DFT results

Within r2SCAN+rVV10, the band of the Al-N stretch of N bonded to Al and two C (mixed with the symmetric N-C stretch of CH3 bonded to N; one mode per cell) at the reacting site after the step Hf(NMe2)4 → Hf(NMe2)3* + NMe2* on Al(111) with no preadsorbed species (A_cell = 1.1 nm²) (remark: such values missed their lab check in r2SCAN+rVV10; the product may have lower forms) is found to have a harmonic wavenumber of 579 cm-1 and a harmonic wavenumber with D in place of H of 532 cm-1.

Within PBEsol on rescaled r2SCAN geometries, an isolated 2.9 nm thick (110) slab of Mo (Im-3m, cubic) (13 layers of atoms, upper face decorated with ordered fluorine adatoms at an areal density of 7.1 nm⁻²) (remark: not checked against measurements) is found to have an adsorption energy per F atom (against ½ F2, negative if bound, without zero-point energy) of -4.07 eV.